First-principles data

With RPBE, we obtain for the coincidence interface of Si-terminated NiSi2(111) with O-terminated α-quartz SiO2(0001) (7:4 coincidence cell, rotation angle 19.1°, SiO2 strained by 2.4% and 2.4%) (remark: not checked against measurements; an idealized interface; a lower structure may exist; the partner has distorted; the bare oxygen-rich face may have a lower form) a cleavage work within the NiSi2 film or substrate, leaving its interfacial layer attached of 1.99 J m⁻².

Calculations on the ligand transfer O* + Hhfac → O-H* + hfac*, which hands hfac to a top Hf atom (originally bonded to 5 O) on bare amorphous HfO2 (1.19 nm² cell) with r2SCAN+rVV10 (remark: not checked against measurements; a higher saddle may lie on the way; no saddle was found; one patch of a glass that a learned potential made; the barrier from the intact adsorbed state is unknown) yield an activation energy referenced to the starting configuration of the path of 0.00 eV.

With B3LYP-D4/C-PCM, we obtain for the first transition state in the aqueous cleavage of the Al-N bond of [Al(OH)3-NH2]⁻ (a cluster model of AlN in an alkali) by HF2⁻ (3 further explicit waters, etchant at 1 mol/L, a path on which the metal first binds the new group; at this point: Al-F forms) (remark: continuum solvation is poor at so high a charge) an Al–N(leaving group) distance of 1.975 Å, a magnitude of the imaginary frequency ν‡ of 113 1/cm, a bond-forming Al–F distance of 2.747 Å and an angle between the incoming and leaving groups at the reaction center of 169 deg.

Calculations on oxygen vacancy (V_O) in amorphous indium gallium zinc oxide with In:Ga:Zn = 2:3:1 (174-atom cell, configuration 8) with HSE06 + transition-state theory with r2SCAN prefactors (remark: a learned potential made the glass; not checked against measurements; corrected for the glass's own relaxation) yield a defect diffusivity at 100 °C in charge state +2, as log10(D in cm²/s) of -16.6, a defect diffusivity at 200 °C in charge state +2, as log10(D in cm²/s) of -13.5, a defect diffusivity at 300 °C in charge state +2, as log10(D in cm²/s) of -11.5 and a defect diffusivity at 400 °C in charge state +2, as log10(D in cm²/s) of -10.2.

Calculations on cyclo-C(CC)CCH(O)CHCHCH_ads at the Mo(111) surface with optB88-vdW//rev-vdW-DF2 (remark: the same calculation in rev-vdW-DF2 missed its lab check) yield a formation energy referenced to gas-phase CH4, H2O and H2 of 6.83 eV.

Calculations on the 13 O atoms (those within 4 Å of the defect) at an O vacancy (charge +2; the missing O was bonded to 3 In and 1 Zn; nearest metals Zn at 1.9 Å, In at 1.9 Å, In at 2.6 Å, In at 2.9 Å and In at 3.0 Å) in amorphous oxide with a metal composition of In:Ga:Zn = 3:1:2 with DFT (r2SCAN) (remark: not checked against measurements; a learned potential made the glass; without the cell's charged background, about 0.2 eV higher per unit of positive charge) yield an initial-state contribution to the mean oxygen 1s binding-energy shift from the same atoms in the absence of the defect of -0.05 eV.

Calculations on the gas-phase ion-pair formation e⁻ + IrCp(C2H4)2 → Ir(C2H4)2⁺ + Cp⁻ + e⁻ with PBE0-D3(BJ)//ωB97X-D3(BJ) (remark: not checked against measurements; a ground state's spin is unsure) yield a thermochemical threshold at 0 K of 9.44 eV.

With CCSD(T)//ωB97X-D3(BJ), we obtain for gaseous IrO(OH)2 (name: dihydroxooxoiridium) (remark: not checked against measurements) an IP_vert of 9.30 eV, an adiabatic IE of 9.17 eV and a vertical electron affinity (VEA) of 1.41 eV.

With ωB97M-V//ωB97X-D3(BJ), we obtain for gaseous Co(O)H2⁻ (triplet, anion of: dihydridooxocobalt) (remark: a ground state's spin is unsure) a quintet-state electronic energy with respect to the triplet state of 0.03 eV.

Calculations on the reaction O-[C3H9Si]* + Mo(NtBu)2(NMe2)2 → O-Mo(NtBu)2(NMe2)* + [C3H9Si]NMe2 (Mo(NtBu)2(NMe2)2 = bis(tert-butylimido)bis(dimethylamido)molybdenum) at a full inhibitor layer of (dimethylamino)trimethylsilane (bound by SiMe3(NMe2) + H* → SiC3H9* + C2H7N; 2.8 per nm²) on amorphous SiO2 with 4.1 OH per nm² (1.45 nm² cell, gas at 10 Pa) with transition-state theory on HSE06-D3(BJ)//r2SCAN+rVV10 (remark: not checked against measurements; from a constrained structure, not a true saddle; one patch of a glass that a learned potential made; the slab has a lower form; with estimated vibrations) yield a base-10 logarithm of the per-site net rate in s⁻¹ at 150 °C, assuming no competing reactions of -31.7, a base-10 logarithm of the per-site net rate in s⁻¹ at 250 °C, assuming no competing reactions of -27.2 and a base-10 logarithm of the per-site net rate in s⁻¹ at 350 °C, assuming no competing reactions of -24.1.

Calculations on the reaction RuO4 → RuO4* (in which the surface's Si-N bond parts) at a full inhibitor layer of pivalic acid (bound by tBuCOOH + NH2* → C5H9O2* + NH3; 3.4 per nm²), less one molecule per cell, on amorphous Si3N4 surface with 4.3 NH2 nm⁻² and 4.3 NH nm⁻² (at a gas pressure of 10 Pa, in a 1.16 nm² simulation cell) with transition-state theory on optB88-vdW//r2SCAN+rVV10 (remark: not checked against measurements; from a constrained structure, not a true saddle; its edge-sharing tetrahedra may be unusually reactive; one patch of a glass that a learned potential made; the slab has a lower form; with estimated vibrations) yield a lg(k/s⁻¹) for the reaction starting from the adsorbed state, 250 °C of -51.1.

With ωB97M-V//ωB97X-D3(BJ), we obtain for the gas-phase dissociation SnMeI3 → SnMeI2 + I (remark: not checked against measurements) a bond dissociation energy at 0 K of 2.47 eV.

With DFT (r2SCAN), we obtain for an O atom (bonded to 1 In, 1 Ga and 2 Zn; 3.37 Å from the defect) at an O vacancy holding two H (charge +2; as one H on metal and a hydroxyl; the missing O was bonded to 2 In and 2 Zn; nearest metals In at 2.0 Å, Zn at 2.5 Å, In at 2.8 Å, Zn at 3.1 Å and Zn at 3.5 Å) in amorphous oxide with a metal composition of In:Ga:Zn = 1:1:2 (remark: such values missed their lab check; a learned potential made the glass) a ¹⁷O quadrupole coupling C_Q (eQV_zz/h) of 4.23 MHz and a ηQ of 0.67.

With DFT (r2SCAN), we obtain for an In atom (bonded to 6 O; 3.60 Å from the defect) at interstitial H (charge -1; as a hydroxyl; nearest metals Zn at 2.4 Å, Ga at 2.9 Å, In at 2.9 Å, In at 2.9 Å and In at 3.0 Å) in amorphous oxide with a metal composition of In:Ga:Zn = 2:1:1 (remark: not checked against measurements; a learned potential made the glass; it may ionize in a larger cell; metals trap two of the electrons, and in HSE06 such forms are almost never as stable as charge +1; without the cell's charged background, about 0.2 eV higher per unit of positive charge; with the core hole its sign may differ) an initial-state chemical shift of the In 1s binding energy from its mean in the defect-free film of -0.37 eV and an initial-state contribution to the In 1s binding energy shift, referenced to the same atom with no defect present of -0.11 eV.

Calculations on oxygen interstitial in melt-quenched amorphous InGaZnO4 (3 K/ps) (at a site where it rests at charge 0 as a peroxide ion, with O bonded to In at 2.19 Å, In at 2.22 Å, Zn at 2.26 Å, and O bonded to Ga at 2.10 Å, Zn at 2.11 Å) with HISS (remark: a learned potential made the glass; not checked against measurements, and a related check on crystals missed; a single hole may be bound too weakly; one site in one model) yield a (0/-) thermodynamic transition level below the conduction band edge of 1.28 eV, a (-/2-) thermodynamic transition level below the conduction band edge of 1.98 eV, a (0/-) thermodynamic transition level above the valence band edge of 2.38 eV and a (-/2-) thermodynamic transition level above the valence band edge of 1.68 eV.

Calculations on gaseous SiCl3(OH)⁺ (doublet, cation of: trichloro(hydroxy)silane) with ωB97X-D3(BJ) yield a shortest Si–Cl bond length (central atom to ligand) of 1.965 Å, a max. central atom-ligand distance d(Si-Cl) of 2.080 Å, a distance between the silicon and oxygen atoms of 1.578 Å, a min ∠Cl-Si-Cl of 79 deg, a θ_max(Cl–Si–Cl) of 114 deg and a min ∠Cl-Si-O of 111 deg.